crystal; space group; case; functional; N(E) within ~0.4 eV of E_F [states/eV per atom]; degree of spin polarisation around E_F [%]; net μ_spin per cell [Bohr magnetons]; max. atomic spin moment m_s [Bohr magnetons]
Co4Pd3Ni3; Cm, monoclinic; nickel-site iron (Fe_Ni) (next to 5 Co, 4 Ni and 3 Pd), 1 out of 9; r2SCAN+rVV10; 0.925; -71.30; 35.21; 3.218